r2SCAN+rVV10 gives Be(N3)Cl [P2_1/m, monoclinic] a decomposition energy ΔE_d (compound minus competing phases) of 298 meV atom⁻¹.

r2SCAN meta-GGA predicts that TiPN3 [Cmcm, orthorhombic] has a crystallographic density D_x of 4.36 g cm⁻³ and a cohesive energy of 5.40 eV per atom.

r2SCAN+rVV10 predicts that Li2BaGe [Pmmn, orthorhombic] has an average volume per atom of 24.7 Å3/atom.

r2SCAN meta-GGA gives PaIr2BeSi [I4mm, tetragonal] a crystallographic density D_x of 13.86 g cm⁻³, a decomposition energy ΔE_d (compound minus competing phases) of 14 meV atom⁻¹, a cohesive energy of 6.70 eV per atom and an electronic density of states at the Fermi level N(E_F) of 0.60 per eV per atom.

r2SCAN meta-GGA gives Mo2PH [P6_3/mmc, hexagonal] a magnetic moment of 0.00 μB/atom.

PBE against the same structure predicts that rock-salt HfN [Fm-3m] (compare: structure) has a GGA-PBE energy difference, this structure minus the lower one in the trial report of 22 meV atom⁻¹.

r2SCAN meta-GGA predicts that CdAsP [I2_12_12_1, orthorhombic] has a m_h* along the heaviest direction of 0.81 m0, an energy separation between the highest and second-highest valence bands at the VBM k-point of 0.65 eV, a minimum energy separation to the next conduction band for states near the CBM of 2.15 eV, a minimum VB1–VB2 splitting over states near the VBM of 0.53 eV, a magnitude of the exchange splitting of the conduction band edge of 0.00 eV and a depth of the highest opposite-spin valence state below the valence band maximum of 0.00 eV.

a learned potential, quasi-harmonic to first order, on a structure that the potential relaxed and DFT didn't gives Nd2LuC6 [I4/mmm, tetragonal] a thermal expansion coefficient along the c axis at 300 K from a machine-learned potential of 2.7 ppm/°C.